Calculated properties

## OsSi [Pm-3m], free-standing 0.76 nm thick (111) film, 9 atomic layers, both faces Si-terminated, 300 K, current along [1-21]
PBEsol on rescaled r2SCAN geometries results
remark: not checked against measurements
ballistic conductance per unit width at E − EF = -0.2 eV: 8.05 G₀/nm
ballistic conductance per unit width at E − EF = -0.1 eV: 6.84 G₀/nm
ballistic conductance per unit width at E − EF = +0.1 eV: 5.69 G₀/nm
ballistic conductance per unit width at E − EF = +0.2 eV: 4.21 G₀/nm